Calculated properties

With r2SCAN molecular dynamics, we obtain for the recoil ejection of Br from the surface of Br-modified Si(100) (8.5 Br atoms/nm² added to the clean p(2×2) buckled-dimer surface) (individual trajectory of bromine recoiling perpendicularly outward from the very top of the slab, initial kinetic energy 3.668 eV, 1 Br–Si bond to the surface, 0 K, 1.18 nm² cell) a change in potential energy ΔU at t = 356.63 fs of 2.43 eV and a change in potential energy ΔU at t = 436.13 fs of 2.15 eV.
Calculations on one impact of a neutral 25 eV Ar atom on Cl-exchanged β-Si3N4(0001) (6.0 NH2 and 6.0 NH per nm², 4.0 NH2→Cl exchanges per nm²) (projectile launched perpendicular to the surface, aimed to miss chlorine at height 0.3 Å by 1.45 Å and hydrogen at depth 0.8 Å by 1.65 Å, 0 K substrate, negative depths lie above the highest host atom) with r2SCAN molecular dynamics (remark: one trajectory, not a mean) yield a change in potential energy ΔU at t = 41.4 fs of 9.28 eV, a change in potential energy ΔU at t = 44.1 fs of 10.48 eV, a change in potential energy ΔU at t = 96 fs of 14.94 eV, a change in potential energy ΔU at t = 159.1 fs of 10.79 eV, a change in potential energy ΔU at t = 202.6 fs of 9.89 eV and a change in potential energy ΔU at t = 262.6 fs of 8.01 eV.
Calculations on the recoil ejection of H2O from the surface of amorphous HfO2 with 6.7 OH per nm², then modified (added HCl: 0.8 per nm²) (recoil: 1.911 eV to whole H2O, direction: outward normal, surface attachment: 1 O-Hf bond, depth of group's O below highest atom: 0.73 Å, cell: 1.19 nm², temperature: 0 K, one trajectory) with r2SCAN molecular dynamics (remark: may be off, as the trajectory didn't conserve energy well; a learned potential made the glass) yield a change in potential energy ΔU at t = 11.8 fs of 0.48 eV, a change in potential energy ΔU at t = 26.8 fs of 1.01 eV, a change in potential energy ΔU at t = 46.3 fs of 1.33 eV, a change in potential energy ΔU at t = 68.8 fs of 1.48 eV, a change in potential energy ΔU at t = 95.8 fs of 1.50 eV and a change in potential energy ΔU at t = 127.3 fs of 1.57 eV.
With r2SCAN molecular dynamics, we obtain for one impact of a neutral 25 eV Ar atom on α-quartz SiO2(0001) with 9.7 geminal silanols per nm², after 9.7 exchanges per nm² of OH for F (incident along the normal, on a line that passes 1.19 Å from F 1.3 Å above the top and 1.39 Å from Si at the top, slab at 0 K, depths below the host's highest atom, negative above it) (remark: one trajectory, not a mean) a change in potential energy ΔU at t = 34.1 fs of 4.25 eV, a change in potential energy ΔU at t = 42.3 fs of 10.44 eV, a change in potential energy ΔU at t = 97.7 fs of 14.79 eV, a change in potential energy ΔU at t = 161.6 fs of 10.79 eV, a change in potential energy ΔU at t = 211.7 fs of 9.77 eV and a change in potential energy ΔU at t = 241.1 fs of 8.85 eV.
Calculations on the recoil ejection of AlF2 from the surface of reconstructed F-terminated a-Al2O3 surface (22.45 eV recoil along the outward surface normal applied to AlF2 as a unit, bridging ligands included, 4 Al-O and 2 F-Al surface bonds, Al 2.99 Å beneath the topmost atom, 1.11 nm² supercell, T = 0 K, single MD trajectory) with r2SCAN molecular dynamics (remark: a learned potential made the glass) yield a change in potential energy ΔU at t = 57.02 fs of 11.87 eV, a change in potential energy ΔU at t = 69.46 fs of 12.34 eV, a change in potential energy ΔU at t = 80.54 fs of 13.60 eV, a change in potential energy ΔU at t = 95.97 fs of 14.33 eV, a change in potential energy ΔU at t = 110.27 fs of 14.56 eV and a change in potential energy ΔU at t = 124.94 fs of 15.16 eV.
With r2SCAN molecular dynamics, we obtain for the recoil ejection of Br from the surface of surface obtained by adding 17.8 Br atoms per nm² to bare Al(110) (individual trajectory of bromine recoiling perpendicularly outward from the very top of the slab, initial kinetic energy 5.424 eV, 1 Br–Al bond to the surface, 0 K, 0.90 nm² cell) a change in potential energy ΔU at t = 15.4 fs of 0.57 eV, a change in potential energy ΔU at t = 32.02 fs of 1.35 eV, a change in potential energy ΔU at t = 47.72 fs of 2.02 eV, a change in potential energy ΔU at t = 69.84 fs of 2.70 eV, a change in potential energy ΔU at t = 99.27 fs of 2.73 eV and a change in potential energy ΔU at t = 141.59 fs of 2.55 eV.
Calculations on the recoil ejection of TiO2 from the surface of TiN(100) slab, bare before N was replaced by 2 O at 1.4 per nm² (13.15 eV recoil along the outward surface normal applied to TiO2 as a unit, bridging ligands included, 4 Ti-N and 4 O-Ti surface bonds, Ti 1.65 Å beneath the topmost atom, 0.71 nm² supercell, T = 0 K, single MD trajectory) with r2SCAN molecular dynamics yield a change in potential energy ΔU at t = 97.62 fs of 9.95 eV, a change in potential energy ΔU at t = 122.35 fs of 10.00 eV and a change in potential energy ΔU at t = 151.57 fs of 9.29 eV.
Calculations on one impact of a neutral 50 eV Ar atom on clean MgO(100) surface (θin = 0°, aimed 0.1 Å from the topmost atom, here O, along a line 0.09 Å from O in the top level and 0.10 Å from Mg 2.1 Å below the top level, surface at 0 K, depth below the host's top atom, negative if above) with r2SCAN molecular dynamics (remark: one trajectory, not a mean) yield a change in potential energy ΔU at t = 50.7 fs of 29.94 eV, a change in potential energy ΔU at t = 110.6 fs of 26.54 eV, a change in potential energy ΔU at t = 141.2 fs of 23.42 eV, a change in potential energy ΔU at t = 168.6 fs of 21.41 eV, a change in potential energy ΔU at t = 196.1 fs of 13.44 eV and a change in potential energy ΔU at t = 237.7 fs of 18.04 eV.
With r2SCAN molecular dynamics, we obtain for one impact of a neutral 25 eV O atom on clean Ru(0001) surface (normally incident on a substrate at 0 K, aimed 0.1 Å off the outermost ruthenium atom, along a line 0.10 Å from top-layer ruthenium and 1.48 Å from ruthenium 2.0 Å beneath the top, depths from the outermost substrate atom, negative on the vacuum side) (remark: the pseudopotentials make the closest collision's repulsion too high; one trajectory, not a mean) a change in potential energy ΔU at t = 0.5 fs of 0.22 eV, a change in potential energy ΔU at t = 4.1 fs of -1.78 eV, a change in potential energy ΔU at t = 7.6 fs of -4.26 eV, a change in potential energy ΔU at t = 11.9 fs of 19.58 eV, a change in potential energy ΔU at t = 12.5 fs of 21.88 eV and a change in potential energy ΔU at t = 17.8 fs of -3.61 eV.